Simulation summary

| formula | space group | case | method | remark | result | experiment |
|---|---|---|---|---|---|---|
| LaAgCdP2 | P3m1, No. 156 | - | the study of doping limits (r2SCAN, against HSE06's band edges) | - | E_CBM − E_pin for n-type doping 0.349 eV; p-type pinning level E_pin − E_VBM 0.21 eV | - |
| SmMn6Sn6(21-30) | P6/mmm, No. 191 | - | RPBE | - | surface formation energy 1.0 J/m² | - |
| Cd4ZnTe5 | R3m | neutral Te vacancy, Te-rich | r2SCAN+rVV10 | - | formation energy E_f 2.6 eV | - |
| Ti3CrCo2 | Cmmm, No. 65 | - | r²SCAN | - | bulk modulus B_0 133 GPa | - |
| Ca5Ta4O15 | P-3c1, No. 165 | - | PBE0 | - | bandgap calculated with the PBE0 hybrid functional 6.02 eV | - |
| Sr2Zn3Ge | Fmmm, No. 69 | - | r2SCAN+rVV10 | - | ΔE_f -0.4 eV/atom | - |
| Nb2Te | C2/m | - | r2SCAN+rVV10 | - | weighted surface energy of the Wulff shape 1.02 J/m²; fraction of the Wulff shape covered by the predominant {hkl} family 43 %; ECS flatness 1.47; elongation of the Wulff shape 1.4; particle sphericity from the Wulff construction 0.84; formation energy ΔE_f for a 5 nm crystallite -0.157 eV/atom | - |
| Ag8Ta(BC4N4)7(CN)4 | R3, No. 146 | - | r²SCAN | - | average volume per atom 19 Å³/atom | - |
| Ag2HgSiS4 | I-42m | - | r²SCAN | - | average volume per atom 22 Å³/atom | - |
| Ag2HgGeSe3S | Pmn2_1, No. 31 | - | r2SCAN+rVV10 | - | average volume per atom 25 Å³/atom | - |
| Cd3ZnTe4 | I-42m, No. 121 | - | r2SCAN+rVV10 | - | average volume per atom 33 Å³/atom | - |
| La11BiGa20O48(001) | F222, No. 22 | - | r²SCAN | - | surface formation energy 1.3 J/m² | - |
| CaLaMgTaO6(10-1) | Pc, No. 7 | - | r²SCAN | - | surface formation energy 1.4 J/m² | - |
| La4Ir2Te(0001) | R-3m, No. 166 | - | RPBE | on (0001), next to Ir and La | DFT-RPBE N2 dissociation barrier relative to the adsorbed molecule 1.34 eV; RPBE energy barrier for dissociative chemisorption of N2(g) 1.26 eV; dissociative chemisorption energy of N2 with fragments on neighbouring sites at the RPBE level -1.03 eV; RPBE transition-state energy for N2 dissociation 1.262 eV | - |
| ZnSnSb2 | I-42d | - | r2SCAN+rVV10 | - | magnetization M 0.0 μ_B/atom | - |
| HgSn3SbP | P2_1/m, No. 11 | F in an interstitial position (F_i) | r2SCAN+rVV10 | - | binding energy E_b of one inserted F atom 2.94 eV; V(host + one F atom) − V(host) 17.2 Å3; ΔM_tot of the cell on adding one F atom 0.00 μ_B | - |
| Pd6P | P21/c | - | r²SCAN | - | mass density 10.56 g/cm³; formation energy with respect to competing phases -16 meV per atom; cohesive energy 4.32 eV/atom; density of states at the Fermi energy 0.46 per eV per atom | - |
| Mg4Al | C2/m, No. 12 | - | r2SCAN+rVV10 | - | G 19 GPa; Young's modulus (Y) 50 GPa | - |
| NbS3-HP | P21/m | - | rev-vdW-DF2 | - | calculated band gap 0.0 eV | band gap 0.38 eV (type II, Peierls gap 2Δ of the charge-density-wave state) |
| scandium sesquiselenide | Fddd, No. 70 | Mg-on-Sc substitution (Mg_Sc) | the study of a defect (r2SCAN, against HSE06's band edges) | - | defect formation energy at mid-gap under the most favorable growth conditions 0.20 eV | - |
| CuAl2-type iron hemiboride(211) | - | - | r²SCAN | - | O adsorption energy (r2SCAN) -0.74 eV; N adsorption energy (r2SCAN) -0.66 eV; r2SCAN-calculated ΔΔE_ads(N − O) 0.084 eV | - |
| AgCuZnSnTe4 | I-4, No. 82 | - | HSE06 | - | calculated band gap 0.6 eV | - |
| Ga8BiAs7(111) | F-43m, No. 216 | - | r²SCAN | may be polar | surface formation energy 0.9 J/m² | - |
| La2Ni4GaSi3 | P4mm, No. 99 | spin-restricted | r²SCAN | - | mass density 6.66 g/cm³; cohesive energy 5.04 eV/atom; density of states at the Fermi energy 0.768 per eV per atom | - |